Simulation summary

We ran DFT (r2SCAN) on Sr2AuAl4Si3 in P-4m2 and found that its strontium 4d density of states at the Fermi energy per eV per strontium atom is 0.27, its gold 5d density of states at the Fermi energy per eV per gold atom is 0.057, its aluminum 3p density of states at the Fermi energy per eV per aluminum atom is 0.22 and its silicon 3p density of states at the Fermi energy per eV per silicon atom is 0.12. When Sc8Ge3AsTe4 in R-3m is calculated with DFT (r2SCAN), the tellurium 5p density of states at the Fermi energy per eV per tellurium atom is 0.047. When AgSe2 in No. 58 is calculated with DFT (r2SCAN), the silver 4d density of states at the Fermi energy per eV per silver atom is 0.22 and the selenium 4p density of states at the Fermi energy per eV per selenium atom is 0.53. We ran DFT (r2SCAN) on VTa5 in No. 63 and found that its tantalum 5d density of states at the Fermi energy per eV per tantalum atom is 0.36 and its vanadium 3d density of states at the Fermi energy per eV per vanadium atom is 0.65. When Pd2MnMg in No. 139 is calculated with DFT (r2SCAN), the manganese 3d density of states at the Fermi energy per eV per manganese atom is 0.16 and the palladium 4d density of states at the Fermi energy per eV per palladium atom is 0.10. When Mn6AlSi in P4/mmm is calculated with DFT (r2SCAN), the manganese 3d density of states at the Fermi energy per eV per manganese atom is 0.46, the aluminum 3p density of states at the Fermi energy per eV per aluminum atom is 0.22 and the silicon 3p density of states at the Fermi energy per eV per silicon atom is 0.16. When YbCu4Ag in F-43m is calculated with DFT (r2SCAN), the ytterbium 5d density of states at the Fermi energy per eV per ytterbium atom is 1.10, the ytterbium 4f density of states at the Fermi energy per eV per ytterbium atom is 1.15, the copper 3d density of states at the Fermi energy per eV per copper atom is 0.14 and the silver 4d density of states at the Fermi energy per eV per silver atom is 0.030. We ran DFT (r2SCAN) on GaY7S5 in No. 63 and found that its yttrium 4d density of states at the Fermi energy per eV per yttrium atom is 0.80, its gallium 4s density of states at the Fermi energy per eV per gallium atom is 0.016, its gallium 4p density of states at the Fermi energy per eV per gallium atom is 0.24 and its sulfur 3p density of states at the Fermi energy per eV per sulfur atom is 0.065. We ran DFT (r2SCAN) on TiMn2Si in No. 123 and found that its manganese 3d density of states at the Fermi energy per eV per manganese atom is 0.80, its titanium 3d density of states at the Fermi energy per eV per titanium atom is 0.41 and its silicon 3p density of states at the Fermi energy per eV per silicon atom is 0.12. We ran DFT (r2SCAN) on Co5Fe2Ti in No. 139 and found that its titanium 3d density of states at the Fermi energy per eV per titanium atom is 1.14, its iron 3d density of states at the Fermi energy per eV per iron atom is 0.36 and its cobalt 3d density of states at the Fermi energy per eV per cobalt atom is 0.68. We ran DFT (r2SCAN) on CoNiZnAl in P4mm and found that its cobalt 3d density of states at the Fermi energy per eV per cobalt atom is 0.32, its nickel 3d density of states at the Fermi energy per eV per nickel atom is 0.44, its zinc 3d density of states at the Fermi energy per eV per zinc atom is 0.012 and its aluminum 3p density of states at the Fermi energy per eV per aluminum atom is 0.16. We ran DFT (r2SCAN) on V8N in No. 136 and found that its vanadium 3d density of states at the Fermi energy per eV per vanadium atom is 0.98 and its nitrogen 2p density of states at the Fermi energy per eV per nitrogen atom is 0.053.